TASK on r²SCAN geometries gives MgZnO2 (Pmc21) with Mo on 12.5% of the Zn sites (2.6×10²¹ cm⁻³) (ordered alloy, periodic array of neutral dopants, at the undoped r2SCAN lattice, site symmetry m, no spin-orbit coupling) (remark: not checked against measurements; the host is distorted throughout the cell; another form is close in energy, and other methods may prefer it; the valence band edge is ill-defined) a band-center energy of the second-lowest Mo d level in the majority-spin conduction band, referenced to the VBM of 5.76 eV, a lowest energy of the second-lowest majority-spin Mo d-like level lying in the conduction band, measured from the valence-band maximum of 4.87 eV, a top of the second-lowest majority-spin Mo d level in the conduction band above the valence band edge of 7.59 eV, an occupation of the second-lowest Mo-d state within the conduction band (majority-spin channel) of 0.0 % and an on-site Mo contribution to the second-lowest majority-channel Mo d state in the conduction band of 45 %.